Calculated properties

ωB97M-V/SMD//B3LYP-D4 run on H3PO4/H3O⁺ pathway for Si–N cleavage of the SiO_xN_y model cluster Si(OSiH3)2(NH2)-NHSiH3 in water, 3 further explicit waters, etchant at 1 mol/L, its parts already together, associative path (remark: this method missed its lab check) finished: electronic energy of the product complex relative to the separated reactants = -135.9 kJ/mol
ωB97M-V/SMD//B3LYP-D4 run on the aqueous cleavage of the Si-O bond of Si(OH)2-O in the ring Si(OH)2O(SiH2O)4 (a cluster model of SiO2) by HF with HCl, 3 further explicit waters, etchant at 1 mol/L, its parts already together, associative path (remark: this method missed its lab check) finished: electronic energy of the product complex relative to the separated reactants = -71.3 kJ/mol
ωB97M-V/SMD//B3LYP-D4 run on the aqueous cleavage of the Zr-N bond of Zr(OH)3-NH2 (a cluster model of the oxidised surface of a nitride of Zr) by water, 3 further explicit waters, in pure water, hydrolysis (remark: this method missed its lab check; includes the metal's uptake of water; the metal may hold too few waters) finished: electronic energy of the product complex relative to the separated reactants = -133.7 kJ/mol
ωB97M-V/SMD//B3LYP-D4 run on Si–N bond cleavage in the silicon nitride cluster model Si(NHSiH3)2(NH2)-NHSiH3 by two HF molecules in aqueous solution, 3 further explicit waters, etchant at 1 mol/L, its parts already together, associative path (remark: this method missed its lab check) finished: electronic energy of the product complex relative to the separated reactants = -180.1 kJ/mol
ωB97M-V/SMD//B3LYP-D4 run on wet-etch step in which aqueous HF2⁻ breaks the Ti-O bond of the TiO2 cluster model Ti(OH)3-OTi(OH)3, 6 further explicit waters, etchant at 1 mol/L, a path on which the metal first binds the new group (remark: this method missed its lab check; includes the metal's uptake of water; the metal may hold too few waters; forms with a further bridge, which can be much lower, were left out) finished: electronic energy of the product complex relative to the separated reactants = -118.5 kJ/mol
ωB97M-V/SMD//B3LYP-D4 run on H3O⁺-assisted cleavage of the Si–O bond by H3PO4 in water for the Si(OH)2F-OSiH3 cluster model of SiO2, 3 further explicit waters, etchant at 1 mol/L, its parts already together, associative path (remark: this method missed its lab check) finished: electronic energy of the product complex relative to the separated reactants = -38.5 kJ/mol
ωB97M-V/SMD//B3LYP-D4 run on aqueous cleavage of the Ge-O bond of Ge(GeH3)3-OH (a cluster model of germanium) by F⁻, 3 further explicit waters, etchant at 1 mol/L, associative path (remark: this method missed its lab check) finished: electronic energy of the product complex relative to the separated reactants = 12.5 kJ/mol
ωB97M-V/SMD//B3LYP-D4 run on aqueous H3PO4/H3O⁺ scission of the Si-O bond of Si(OH)2-O within the cyclic cluster Si(OH)2O(SiH2O)3, a SiO2 model, 3 further explicit waters, etchant at 1 mol/L, its parts already together, associative path (remark: this method missed its lab check) finished: electronic energy of the product complex relative to the separated reactants = -41.7 kJ/mol
ωB97M-V/SMD//B3LYP-D4 run on rupture of the Ti–N bond of Ti(OH)3-NHTi(OH)3 (a molecular model of the oxidised surface of titanium nitride) by the HF2⁻ anion in water, 3 further explicit waters, etchant at 1 mol/L, a path on which the metal first binds the new group (remark: this method missed its lab check; includes the metal's uptake of water; the metal may hold too few waters; forms with a further bridge, which can be much lower, were left out) finished: electronic energy of the product complex relative to the separated reactants = -235.3 kJ/mol
ωB97M-V/SMD//B3LYP-D4 run on HF-induced splitting of SiF3-OSiH3 (SiO2 model cluster) at its Si–O bond under aqueous conditions, 2 further explicit waters, etchant at 1 mol/L, associative path (remark: this method missed its lab check) finished: electronic energy of the product complex relative to the separated reactants = -60.2 kJ/mol
ωB97M-V/SMD//B3LYP-D4 run on wet-etch step in which aqueous OH⁻ cleaves the Si-Si bond of SiH2-SiH2 in the SiH2(SiH2)4 ring representing amorphous silicon, 3 further explicit waters, etchant at 1 mol/L, associative path (remark: this method missed its lab check) finished: electronic energy of the product complex relative to the separated reactants = -130.2 kJ/mol
ωB97M-V/SMD//B3LYP-D4 run on the aqueous oxidation of the Si-H bond of SiH(OH)2-H by peracetic acid, 3 further explicit waters, etchant at 1 mol/L, multistep oxidation (remark: this method missed its lab check) finished: electronic energy of the product complex relative to the separated reactants = -505.7 kJ/mol